Computed values

| compound | system | method | remark | result |
|---|---|---|---|---|
| amorphous SiO2 with 4.1 OH/nm² | reaction O-H* + O-SiH2I* → (O)2SiH2* + HI (later ligand exchange; following O-H* + SiH2I2 → O-SiH2I* + HI; the grafted Si is bonded to one O of the surface), 1.45 nm² supercell | RPBE//r2SCAN+rVV10 | r2SCAN+rVV10 missed its lab check on barriers; one patch of a glass that a learned potential made | forward activation energy 0.88 eV; Ea,rev (from adsorbed products) 0.88 eV |
| amorphous Al2O3 with 7.2 OH/nm² | reaction C3H9Si* + H2 → C3H10Si + H* at a full inhibitor layer of hexamethyldisilazane (bound by SiMe3(NHSiMe3) + H* → SiC3H9* + SiC3H11N; 2.7 per nm²), surface cell area 1.11 nm² | HSE06-D3(BJ)//r2SCAN+rVV10 | r2SCAN+rVV10 missed its lab check on layers' densities and losses; one patch of a glass that a learned potential made; the slab has a lower form | activation barrier from the adsorbed state 2.15 eV; transition-state level, with the zero of energy at the separated reactants 2.08 eV; reaction energy from the separated reactants to the adsorbed products 0.98 eV; reaction energy from the separated reactants to the separated products 1.39 eV; E_des of the gaseous product 0.40 eV |
| clean Si(001)-2×1, with one Ge atom in the nearest like top site that isn't bonded to the site | reaction GeH4(g) → GeH3* + H* (dissociative adsorption) at the two atoms of one dimer (bare Si and bare Si), 2.36 nm² cell | r2SCAN+rVV10 | this method missed its lab check on barriers | activation energy from the adsorbed state 0.42 eV; ΔE‡ measured from the infinitely separated reactants -0.11 eV; reverse activation barrier Ea(rev) 2.27 eV; maximum uphill energy along the reaction pathway, from any state to any later one 0.42 eV |
| Si(110), with one H on each top Si atom | etch step (*Si)(*SiH)SiF2 + HF(g) + H2O(g) → (*SiH)SiF3 + *SiH + H2O(g) (HF breaking the Si-Si back bond, with H2O as the proton's relay; once the site has reacted with 1 HF), 1.25 nm² cell | HSE06-D3(BJ)//r2SCAN+rVV10 with a ωB97M-V cluster correction | r2SCAN+rVV10 missed its lab check on barriers | activation energy from the adsorbed state 0.77 eV; transition-state energy minus the sum of the isolated reactant energies 0.01 eV; Ea,rev (from adsorbed products) 2.05 eV; overall Ea (max. rise from any state to a later one, incl. desorption) 0.77 eV |
| bare Ge(100), with buckled dimers (p(2×2)) | reaction Hf(NMe2)4 → Hf(NMe2)3* + NMe2* (dissociative adsorption), 1.28 nm² cell | r2SCAN+rVV10 | this method missed its lab check on barriers | activation energy from the adsorbed state 0.45 eV; ΔE‡ measured from the infinitely separated reactants -2.50 eV; reverse activation barrier Ea(rev) 0.14 eV |
| amorphous HfSiO4 | reaction Hf-O + H2O → Hf-OH + H-O of one molecule with one Hf-O bond, at one 2.07 Å bond picked as typical, with the attacked Hf bonded to 6 O, and the leaving O to 3 Hf at angles of 98° and 138° to the bond | r2SCAN on r2SCAN+rVV10 geometries | barely checked against measurements; a learned potential made the glass; other bonds change too; probably about 0.2 eV too low, to judge by coupled cluster on molecules; the search is unsure in glasses with a metal; includes the molecule's move from another atom, where it may react more easily; the attacked bond doesn't fully break | energy barrier relative to the most stable pre-reaction complex at the bond 1.42 eV |
| bare TiN(100) | reaction PhNMe2 → C8H10N* + H* (by C-H scission, with the H going to the surface's N; PhNMe2 = N,N-dimethylaniline), 1.16 nm² cell | rev-vdW-DF2//r2SCAN+rVV10 | r2SCAN+rVV10 missed its lab check on barriers | activation barrier from the adsorbed state 1.43 eV; transition-state level, with the zero of energy at the separated reactants 0.23 eV |
| ZrO2 with an amorphous structure | reaction Zr-O + NH3 → Zr-NH2 + H-O of one molecule with one Zr-O bond, single reaction site picked for a low TS: breaking bond 2.02 Å, first shell of attacked Zr 6 O, first shell of leaving O 3 Zr, angles to the bond at leaving atom 130° and 132° | r2SCAN+rVV10 | barely checked against measurements; a learned potential made the glass; other bonds change too; probably about 0.2 eV too low, to judge by coupled cluster on molecules; the search is unsure in glasses with a metal; includes the molecule's move from another atom, where it may react more easily; the attacked bond doesn't fully break | energy barrier relative to the most stable pre-reaction complex at the bond 0.76 eV |
| hydroxylated (010) surface of β-Ga2O3 with terminal and bridging OH densities of 5.8 and 5.8 nm⁻², respectively | reaction (O)2GaEt* + H2O → (O)2Ga(OH)* + C2H6 (co-reactant's ligand exchange; following O-H* + GaEt3 → O-GaEt2* + C2H6 and then O-H* + O-GaEt2* → (O)2GaEt* + C2H6; the grafted Ga is bonded to two O and two OH of the surface), 1.37 nm² supercell | r2SCAN+rVV10 | this method missed its lab check on barriers; a higher saddle may lie on the way; the barrier may be largely the molecule's release from another site | activation energy from the adsorbed state 1.37 eV; ΔE‡ measured from the infinitely separated reactants 0.15 eV; Ea,rev (from adsorbed products) 1.06 eV |
| β-Si3N4(0001) surface with 6.0 NH2/nm² and 6.0 NH/nm² | reaction N-H* + N-Hf(NH2)3* → (N)2Hf(NH2)2* + NH3 (condensation; following N-H* + HfCl4 → N-HfCl3* + HCl and then N-HfCl3* + NH3 → N-HfCl2(NH2)* + HCl and then N-HfCl2(NH2)* + NH3 → N-HfCl(NH2)2* + HCl and then N-HfCl(NH2)2* + NH3 → N-Hf(NH2)3* + HCl; the grafted Hf is bonded to one N and two NH2 of the surface), 1.50 nm² supercell | ωB97M-V//r2SCAN+rVV10 | not checked against measurements | forward activation energy 0.35 eV; Ea,rev (from adsorbed products) 0.76 eV; effective energy barrier including the desorption step (largest climb from any state to any later state) 0.37 eV |
| clean ruthenium (0001) surface | reaction SiMe2(tBu)(NMe2) → SiMe2(tBu)* + NMe2* (SiMe2(tBu)(NMe2) = (tert-butyl)(dimethylamino)dimethylsilane), surface cell area 1.01 nm² | r2SCAN+rVV10 | this method missed its lab check on barriers; a lower path may exist; crowded by its periodic images | activation barrier from the adsorbed state 1.24 eV; transition-state level, with the zero of energy at the separated reactants -0.12 eV |
| hydroxylated monoclinic HfO2(-111) with 2.3 terminal and 2.3 bridging OH/nm² | reaction O-H* + SiH3(NSi2H6) → O-SiH3* + disilazane (first ligand exchange), 1.31 nm² supercell | RPBE//r2SCAN+rVV10 | r2SCAN+rVV10 missed its lab check on barriers; a more strongly bound state lies off this path; other bonds change too | activation energy from the adsorbed state 0.48 eV |
| AlN(10-10) surface without adsorbates | reaction Hf(NMe2)4 → Hf(NMe2)3* + NMe2* (dissociative adsorption), 0.93 nm² supercell | r2SCAN+rVV10 | this method missed its lab check on barriers; a barrierless path may exist; a higher saddle may lie on the way; a lower path may exist; crowded by its periodic images; the saddle covers only a later part of the step | barrier height with respect to the start of the path 0.28 eV; ΔE‡ measured from the infinitely separated reactants -5.12 eV; reverse activation barrier Ea(rev) 0.20 eV |
| bare W(110) | reaction nPrCOOH → C4H7O* + O* + H* (in which further bonds part too; nPrCOOH = butanoic acid), 1.13 nm² cell | r2SCAN+rVV10 | this method missed its lab check on barriers; the adsorbed molecule has a nearly broken bond | activation barrier from the adsorbed state 0.61 eV |
| clean GaN(0001) surface with gallium adatoms in a (2×2) arrangement | reaction Al(CH3)3(g) → Al(CH3)2* + CH3* (dissociative adsorption; Al(CH3)2 goes to the Ga rest atom and CH3 to the Ga adatom) at an adatom and the nearest rest atom (bare Ga and bare Ga), 1.05 nm² supercell | HSE06-D3(BJ)//r2SCAN+rVV10 | r2SCAN+rVV10 missed its lab check on barriers; a higher saddle may lie on the way; the saddle covers only a later part of the step | barrier height with respect to the start of the path 0.02 eV; ΔE‡ measured from the infinitely separated reactants -2.00 eV; reverse activation barrier Ea(rev) 0.34 eV; maximum uphill energy along the reaction pathway, from any state to any later one 0.02 eV |
| 4H-SiC(0001), with one H on each top Si atom | reaction Si-H* + SiMe3(NMe2) → Si-SiMe3* + HNMe2 (SiMe3(NMe2) = (dimethylamino)trimethylsilane), 0.98 nm² cell | r2SCAN+rVV10 | this method missed its lab check on barriers; on the hexagonally stacked one of this polytype's two terraces | activation barrier from the adsorbed state 2.74 eV; transition-state level, with the zero of energy at the separated reactants 2.33 eV |
| bare anatase TiO2(101) | reaction Hf(NMe2)3* → Hf(NMe2)2* + NMe2* (further dissociation; following Hf(NMe2)4 → Hf(NMe2)3* + NMe2*; the grafted Hf is bonded to three O of the surface), 1.16 nm² cell | r2SCAN+rVV10 | not checked against measurements | forward activation energy 2.54 eV; reverse activation barrier Ea(rev) 1.01 eV; maximum uphill energy along the reaction pathway, from any state to any later one 2.54 eV |
| clean platinum (111) surface | reaction HfCl4 → HfCl3* + Cl*, surface cell area 1.07 nm² | RPBE//r2SCAN+rVV10 | r2SCAN+rVV10 missed its lab check on barriers; its electronic state is in doubt | activation barrier from the adsorbed state 0.23 eV; transition-state level, with the zero of energy at the separated reactants 0.51 eV |
| bare amorphous InGaZnO4 | etch step CH2F2(g) → CH2F (on 1 O) + F (on 2 Zn) (CH2F2 breaking its C-F bond), 1.16 nm² cell | HSE06-D3(BJ)//r2SCAN+rVV10 | not checked against measurements; one patch of a glass that a learned potential made | activation energy from the adsorbed state 1.63 eV; transition-state energy minus the sum of the isolated reactant energies 0.90 eV; backward barrier 2.56 eV |
| a-MoO3 surface (4.1 OH nm⁻²) representing the native oxide of molybdenum | reaction O-H* + HfCp(OMe)3 → O-Hf(OMe)3* + CpH (HfCp(OMe)3 = (cyclopentadienyl)trimethoxohafnium), surface cell area 1.46 nm² | optB88-vdW//r2SCAN+rVV10 | r2SCAN+rVV10 missed its lab check on barriers; includes a rearrangement of the surface; one patch of a glass that a learned potential made | activation barrier from the adsorbed state 0.96 eV |